Relaxed structures from a DFT study of Be on Si's site next to interstitial O in SiC (P63mc); 4H polytype, on the Si site with 4 C at 1.89 to 1.90 Å

They can include metastable forms, forms that only their symmetry keeps from distorting, and reference structures, such as a clean host or a free molecule. Many lattices were held, and may come from another functional. Learned potentials proposed many of the starting structures, and made any amorphous part.

A supercell with the defect (1 Be, 80 C, 1 O and 79 Si atoms), relaxed in r2SCAN:
161
Lattice="-6.1558 10.6622 0 7.6948 -2.6655 -10.0772 -12.3116 -5.3311 0" pbc="T T T"
Si -9.222 0.002 -10.076
Si -3.09 0.007 -10.074
Si -0.005 0.005 -10.076
Si 3.078 0 -10.076
Si 1.538 2.667 -10.076
Si 4.619 2.658 -10.073
Si -6.156 -0.001 -10.022
C -7.644 2.834 -8.306
C -4.659 2.841 -8.305
C -6.147 -5.349 -8.192
C -3.076 -5.321 -8.197
C -7.718 -2.718 -8.187
C -4.605 -2.708 -8.189
C 1.546 -2.65 -8.189
C 4.643 -2.662 -8.191
C -1.546 -2.646 -8.188
C -6.16 -0.184 -8.166
C -9.204 -0.011 -8.186
C -3.115 -0.001 -8.184
C -0.014 0.01 -8.188
C 3.072 -0.012 -8.189
O -6.151 2.336 -8.213
C -10.707 2.663 -8.199
C -1.601 2.677 -8.195
C 1.521 2.667 -8.188
C 0.007 5.33 -8.192
C -6.156 5.39 -8.194
C -3.065 5.361 -8.193
Si -4.6 -6.222 -7.561
Si -6.157 -3.575 -7.561
Si -3.076 -3.557 -7.557
Si 0 -3.513 -7.556
Si -1.558 -0.873 -7.557
Si 1.532 -0.881 -7.559
Si 4.622 -0.89 -7.561
Si -9.159 1.759 -7.552
Si -3.152 1.769 -7.552
Si -0.031 1.784 -7.56
Si 3.06 1.756 -7.559
Si 1.547 4.446 -7.559
Si -1.546 4.455 -7.557
Si -3.063 7.13 -7.557
Si 0.031 7.107 -7.561
Si -7.686 -0.955 -7.546
Si -4.634 -0.948 -7.544
Si -7.683 4.531 -7.547
Si -4.62 4.542 -7.546
Be -6.158 1.229 -7.202
C -7.694 -6.224 -5.667
C -9.243 -3.564 -5.665
C -6.156 -3.565 -5.664
C -3.072 -3.565 -5.662
C -10.771 -0.887 -5.667
C -1.548 -0.886 -5.664
C 1.532 -0.888 -5.666
C -12.301 1.777 -5.668
C -9.213 1.773 -5.667
C -3.101 1.777 -5.667
C -0.014 1.781 -5.668
C -10.763 4.437 -5.668
C -7.681 4.436 -5.663
C -4.624 4.443 -5.662
C -1.543 4.446 -5.665
C -6.156 7.115 -5.661
C -3.076 7.11 -5.663
C -7.698 -0.912 -5.648
C -4.617 -0.912 -5.646
C -6.156 1.712 -5.562
Si -6.151 -5.34 -5.046
Si -7.699 -2.678 -5.043
Si -4.615 -2.678 -5.037
Si -1.541 -2.664 -5.038
Si -9.225 -0.009 -5.039
Si -6.156 -0.032 -4.983
Si -3.09 -0.006 -5.038
Si -0.009 0.001 -5.047
Si 3.075 -0.007 -5.046
Si -7.663 2.642 -5.037
Si -4.647 2.645 -5.037
Si -13.844 2.663 -5.041
Si -10.759 2.662 -5.044
Si -1.554 2.667 -5.046
Si 1.534 2.666 -5.05
Si -9.223 5.321 -5.039
Si -6.154 5.336 -5.032
Si -3.081 5.331 -5.035
Si 0.003 5.331 -5.041
Si -4.616 8.001 -5.037
C -9.236 -5.335 -3.159
C -10.776 -2.661 -3.164
C -7.696 -2.664 -3.159
C -4.615 -2.669 -3.152
C -12.312 0.001 -3.154
C -0.005 -0.002 -3.162
C -13.848 2.662 -3.153
C -10.771 2.664 -3.152
C -1.544 2.664 -3.157
C -12.307 5.327 -3.158
C -9.227 5.325 -3.155
C -9.234 0.003 -3.15
C -6.156 -0.025 -3.108
C -3.08 0.001 -3.149
C -7.697 2.668 -3.141
C -4.616 2.668 -3.142
C -6.154 5.333 -3.145
C -3.078 5.33 -3.149
C -7.694 7.997 -3.149
C -4.613 7.996 -3.148
Si -7.694 -4.433 -2.552
Si -10.781 -4.437 -2.547
Si -12.315 -1.777 -2.527
Si -9.235 -1.775 -2.528
Si -6.155 -1.79 -2.507
Si -3.077 -1.776 -2.522
Si -13.851 0.886 -2.513
Si -10.773 0.888 -2.519
Si -7.693 0.888 -2.512
Si -4.618 0.888 -2.512
Si -1.54 0.888 -2.524
Si -15.382 3.55 -2.518
Si -12.313 3.549 -2.519
Si -9.232 3.551 -2.516
Si -6.155 3.553 -2.514
Si -3.08 3.552 -2.517
Si -10.761 6.221 -2.54
Si -7.693 6.219 -2.519
Si -4.614 6.219 -2.515
Si -6.152 8.884 -2.522
C -10.787 -4.425 -0.663
C -10.754 6.238 -0.657
C -13.85 6.252 -0.674
C -12.313 -1.776 -0.633
C -9.236 -1.766 -0.631
C -6.151 -1.775 -0.617
C -13.852 0.891 -0.624
C -10.779 0.895 -0.623
C -7.696 0.893 -0.617
C -4.611 0.89 -0.619
C -1.531 0.886 -0.627
C -3.075 3.549 -0.623
C -15.379 3.565 -0.615
C -12.32 3.567 -0.615
C -9.241 3.557 -0.62
C -6.156 3.556 -0.619
C -7.696 6.219 -0.622
C -4.613 6.22 -0.62
C -9.228 8.89 -0.627
C -6.148 8.884 -0.626
Si -15.395 5.37 -0.099
Si -12.304 5.372 -0.097
Si -12.299 -5.331 -0.014
Si -10.774 -2.656 -0.013
Si -7.696 -2.646 -0.011
Si -12.316 -0.002 0
Si -9.239 0.011 0
Si -6.153 0.006 0
Si -3.07 0.003 -0.002
Si -1.535 2.662 -0.004
Si -9.243 5.334 -0.009
Si -10.766 8.006 -0.007
Si -7.691 7.998 -0.003
